{"formula": "YCu2SiGe", "sg": "I4mm, #107", "xc": "SevenNet-l3i5 (machine-learned potential)", "Hill-averaged shear modulus GH [GPa]": 46.67, "Hill Young's modulus EH [GPa]": 122.1, "C11 [GPa]": 164.0, "C12 [GPa]": 61.43, "C13 [GPa]": 84.68, "C33 [GPa]": 166.4}
{"formula": "ordered Hf0.5Zr0.5WC", "sg": "P3m1, #156", "case": "superlattice period 1 + 1", "xc": "PET-MAD-S 1.6 (machine-learned potential)", "Hill-averaged shear modulus GH [GPa]": 79.16, "Hill Young's modulus EH [GPa]": 212.2, "C11 [GPa]": 397.9, "C12 [GPa]": 118.0, "C13 [GPa]": 139.5, "C33 [GPa]": 405.3}
{"formula": "MnCoPdNi", "sg": "Pmmm, #47", "xc": "SevenNet-l3i5 (machine-learned potential)", "Hill-averaged shear modulus GH [GPa]": 64.77, "Hill Young's modulus EH [GPa]": 168.1, "Γ-point frequency of the computational cell's topmost phonon branch [cm^-1]": 249.9, "νH": 0.298, "isotropic aggregate VP [km s⁻¹]": 4.969, "polycrystalline transverse sound velocity [km s⁻¹]": 2.666}
{"formula": "ordered W0.5Mo0.5S2", "sg": "P-6m2, #187", "xc": "rev-vdW-DF2", "Hill-averaged shear modulus GH [GPa]": 41.17, "Hill Young's modulus EH [GPa]": 100.3, "C11 [GPa]": 234.2, "C12 [GPa]": 55.87, "C13 [GPa]": 11.15, "C33 [GPa]": 53.18}
{"formula": "MgPb2ZnTe4", "sg": "Cm", "xc": "PET-OMat-S (machine-learned potential)", "Hill-averaged shear modulus GH [GPa]": 12.54, "Hill Young's modulus EH [GPa]": 33.12, "Γ-point frequency of the computational cell's topmost phonon branch [cm^-1]": 236.1, "νH": 0.321, "isotropic aggregate VP [km s⁻¹]": 2.806, "polycrystalline transverse sound velocity [km s⁻¹]": 1.441}
{"formula": "cubic BaCl2", "sg": "Fm-3m, #225", "xc": "GGA-PBE", "Hill-averaged shear modulus GH [GPa]": 11.77, "Hill Young's modulus EH [GPa]": 31.18, "C11 [GPa]": 51.45, "C12 [GPa]": 18.85, "C44 [GPa]": 9.44, "νH": 0.325}
{"formula": "zinc-blende Si0.5Ge0.5", "sg": "F-43m, #216", "case": "superlattice period 1 + 1", "xc": "Tersoff (force field)", "Hill-averaged shear modulus GH [GPa]": 56.96, "Hill Young's modulus EH [GPa]": 140.1}
{"formula": "CoNiPtCu3", "sg": "P3m1, #156", "case": "superlattice period 1 + 1", "xc": "EAM (force field)", "Hill-averaged shear modulus GH [GPa]": 52.13, "Hill Young's modulus EH [GPa]": 140.0, "C11 [GPa]": 241.7, "C12 [GPa]": 117.2, "C13 [GPa]": 89.25, "C33 [GPa]": 258.6}
{"formula": "ordered InAl0.5Ga0.5O3", "sg": "P-6m2, #187", "case": "superlattice period 1 + 1", "xc": "MACE-MPA-0+D3(BJ) (machine-learned potential)", "Hill-averaged shear modulus GH [GPa]": 78.79, "Hill Young's modulus EH [GPa]": 205.6, "Γ-point frequency of the computational cell's topmost phonon branch [cm^-1]": 704.3, "νH": 0.305, "isotropic aggregate VP [km s⁻¹]": 6.762, "polycrystalline transverse sound velocity [km s⁻¹]": 3.582}
{"formula": "ordered AlP0.5As0.25Sb0.25", "sg": "I-4, #82", "xc": "GFN1-xTB (tight binding)", "Hill-averaged shear modulus GH [GPa]": 31.46, "Hill Young's modulus EH [GPa]": 82.27, "C11 [GPa]": 97.98, "C12 [GPa]": 57.14, "C13 [GPa]": 58.45, "C33 [GPa]": 96.63}
{"formula": "ordered Ta1.5Nb1.5Sb", "sg": "R-3, #148", "case": "superlattice period 2 + 2", "xc": "PET-OMat-S (machine-learned potential)", "Hill-averaged shear modulus GH [GPa]": 67.85, "Hill Young's modulus EH [GPa]": 179.0}
{"formula": "MnFeC2O6", "sg": "R-3", "case": "1 + 1 superlattice", "xc": "GGA-PBEsol", "remark": "not the ground state", "Hill-averaged shear modulus GH [GPa]": 28.06, "Hill Young's modulus EH [GPa]": 77.98, "Γ-point frequency of the computational cell's topmost phonon branch [cm^-1]": 1374, "largest atomic spin magnetic moment [Bohr magnetons]": 4.154, "νH": 0.390, "isotropic aggregate VP [km s⁻¹]": 6.283}
{"formula": "ordered Zn0.5Hg0.5S", "sg": "P3m1, #156", "xc": "Stillinger-Weber (force field)", "Hill-averaged shear modulus GH [GPa]": 28.10, "Hill Young's modulus EH [GPa]": 76.09, "C11 [GPa]": 130.3, "C12 [GPa]": 67.37, "C13 [GPa]": 63.94, "C33 [GPa]": 130.1}